Compound  Space group  System  Theory  Remark  Result
hafnon (hafnium(IV) silicate)  -  Si<sub>Hf</sub>–V<sub>O</sub> pair, charge 0, atom: Hf with 7 O at 2.10 to 2.30 Å, 2.2 Å from the defect  HSE06 ΔSCF on r2SCAN geometries  such values missed their lab check, which had only other elements; the frozen core may make Hf's shifts 10 to 20% too large  ΔBE(Hf 4f) vs. defect-free bulk -0.43 eV
a-HfO<sub>2</sub>/a-In<sub>2</sub>O<sub>3</sub> stack  -  Hf atom (bonded to 6 O at 2.01 to 2.60 Å; 2.4 Å from the defect's centre; 0.6 Å into the amorphous HfO2 from the interface) at an O vacancy (charge +2; at the interface) in a stack  r2SCAN ΔSCF on HSE06 geometries  atoms' shifts narrowly missed their lab check; one small model of the interface; includes a wider rearrangement of the stack; the frozen core made Hf's shifts 21% too large in test molecules  Hf 4f core-level shift with respect to the mean binding energy in the interior of a-HfO<sub>2</sub> without the defect 0.35 eV
beta-trisilicon tetranitride  -  Hf<sub>Si</sub>–P<sub>Si</sub> pair, charge +1, atom: Hf with 5 N at 1.98 to 2.78 Å, part of the defect  r2SCAN ΔSCF  such values missed their lab check, which had only other elements; the frozen core may make Hf's shifts 10 to 20% too large  Hf 4f XPS chemical shift vs. Hf on the Si site (q = 0) 0.66 eV; initial-state Hf 4f binding-energy shift with respect to the Hf_Si defect with charge 0 0.68 eV; core-hole screening contribution to the Hf 4f binding-energy shift with respect to substitutional Hf_Si with charge 0 -0.02 eV
a-HfO<sub>2</sub>/a-In<sub>3</sub>GaZn<sub>2</sub>O<sub>8</sub> stack  -  Hf atom (bonded to 5 O at 2.01 to 2.13 Å; 2.3 Å from the defect's centre; 1.0 Å into the amorphous HfO2 from the interface) at an O vacancy (charge 0; 0.4 Å into the amorphous HfO2 from the interface) in a stack  PBEsol ΔSCF on HSE06 geometries  atoms' shifts narrowly missed their lab check; one small model of the interface; the frozen core made Hf's shifts 21% too large in test molecules  defect-induced shift in the Hf 4f binding energy of the same atom -0.14 eV; Hf 4f ΔBE, initial-state part (with defect minus without, same atom) -0.02 eV; final-state term of ΔE<sub>B</sub>(Hf 4f) relative to the same atom in the defect-free model -0.12 eV
m-hafnium(IV) oxide  -  C<sub>O</sub>–La<sub>Hf</sub> pair, charge -1, on the O site with 4 Hf at 2.14 to 2.25 Å, atom: Hf with 6 O at 2.02 to 2.38 Å and 1 C at 2.09 Å, 2.1 Å from the defect  PBEsol ΔSCF on r2SCAN geometries  such values missed their lab check, which had only other elements; the frozen core may make Hf's shifts 10 to 20% too large  ΔBE(Hf 4f) vs. defect-free bulk -1.09 eV
a-HfO<sub>2</sub>/a-Al<sub>2</sub>O<sub>3</sub> stack  -  Hf atom (bonded to 7 O at 2.02 to 2.36 Å; 1.7 Å from the defect's centre; 0.6 Å into the amorphous HfO2 from the interface) at an O vacancy (charge +2; 0.5 Å into the amorphous HfO2 from the interface) in a stack  r2SCAN ΔSCF on HSE06 geometries  atoms' shifts narrowly missed their lab check; one small model of the interface; includes a wider rearrangement of the stack; atoms move off their sites; the frozen core made Hf's shifts 21% too large in test molecules  defect-induced shift in the Hf 4f binding energy of the same atom 0.14 eV
Ti<sub>3</sub>AlC–monoclinic HfO<sub>2</sub>–Ti<sub>3</sub>AlC junction with all three layers (001)-oriented  -  Hf atom (bonded to 7 O at 2.02 to 2.32 Å; bonded to the added O; 3.0 Å into the monoclinic HfO2(001) from the electrode's outer plane) at interstitial O (1.9 Å into the monoclinic HfO2(001) from the electrode's outer plane) in a stack  LAK ΔSCF on r2SCAN geometries  atoms' shifts narrowly missed their lab check; one small model of the interface; the stack's own moments are left out; without the defect, a final state screened by an electron from the metal, up to 1 eV under the poorly screened one; a final state screened by an electron from the metal, up to 1 eV under the poorly screened one; the frozen core made Hf's shifts 21% too large in test molecules  defect-induced shift in the Hf 4f binding energy of the same atom 0.18 eV
amorphous HfO<sub>2</sub> layer contacted on both sides by Pt(111)  -  Hf atom (bonded to 5 O at 2.03 to 2.12 Å and 2 Pt at 2.95 to 3.15 Å; 4.2 Å from the defect's centre; 2.7 Å into the amorphous HfO2 from the electrode's outer plane) at H on O's site (1.9 Å into the amorphous HfO2 from the electrode's outer plane) in a stack  r2SCAN ΔSCF  atoms' shifts narrowly missed their lab check; one small model of the interface; the stack has a lower, rebuilt form; includes a wider rearrangement of the stack; atoms move off their sites; the shift's zero is unsure by a few tenths of an eV; the frozen core made Hf's shifts 21% too large in test molecules  Hf 4f XPS chemical shift from the mean binding energy 3–5.5 Å from the metal electrode in defect-free amorphous HfO<sub>2</sub> -0.36 eV
o-Hf<sub>0.5</sub>Zr<sub>0.5</sub>O<sub>2</sub>(100) on a-SiO<sub>2</sub>  -  Hf atom (bonded to 6 O at 2.08 to 2.19 Å; 2.2 Å from the defect's centre; 3.5 Å into the orthorhombic Hf0.5Zr0.5O2 from the interface) at an O vacancy (charge +1; spin moment 1 μB; 4.5 Å into the orthorhombic Hf0.5Zr0.5O2 from the interface) in a stack  HSE06 ΔSCF  atoms' shifts narrowly missed their lab check; one small model of the interface; the alloy is an ordered stand-in; the mean of any spin-split line; the frozen core made Hf's shifts 21% too large in test molecules  defect-induced shift in the Hf 4f binding energy of the same atom -0.17 eV
hexagonal La2O3  P-3m1  Hf on La's site next to Hf on La's site, charge 0, on the O site with 4 La at 2.37 to 2.45 Å, atom: Hf with 5 O at 2.06 to 2.13 Å, part of the defect  r2SCAN ΔSCF  such values missed their lab check, which had only other elements; the frozen core may make Hf's shifts 10 to 20% too large  Hf 4f XPS chemical shift vs. Hf on the La site (q = +1) -1.13 eV; initial-state Hf 4f binding-energy shift with respect to the Hf_La defect with charge +1 -0.56 eV; core-hole screening contribution to the Hf 4f binding-energy shift with respect to substitutional Hf_La with charge +1 -0.57 eV
ordered Hf<sub>0.5</sub>Zr<sub>0.5</sub>O<sub>2</sub>  Pc  La<sub>Zr</sub>–V<sub>O</sub> pair, polar orthorhombic phase, Hf and Zr in alternate (001) planes, charge -1, on the O site with 2 Zr at 2.04 to 2.16 Å and 1 Hf at 2.13 Å, atom: Hf with 6 O at 2.05 to 2.26 Å, 2.2 Å from the defect  r2SCAN ΔSCF  such values missed their lab check, which had only other elements; the frozen core may make Hf's shifts 10 to 20% too large  ΔBE(Hf 4f) vs. defect-free bulk -1.07 eV; Hf 4f initial-state CLS vs. defect-free bulk -0.47 eV; core-hole screening component of the hafnium 4f XPS chemical shift vs. the defect-free crystal -0.60 eV
a-HfO<sub>2</sub>/a-InGa<sub>3</sub>Zn<sub>2</sub>O<sub>8</sub> stack  -  Hf atom (bonded to 5 O at 2.04 to 2.40 Å and 1 N at 2.04 Å; bonded to the added N; 2.4 Å into the amorphous HfO2 from the interface) at an O vacancy with added N (charge -1; 1.0 Å into the amorphous HfO2 from the interface) in a stack  r2SCAN ΔSCF on HSE06 geometries  atoms' shifts narrowly missed their lab check; one small model of the interface; the frozen core made Hf's shifts 21% too large in test molecules  defect-induced shift in the Hf 4f binding energy of the same atom -0.76 eV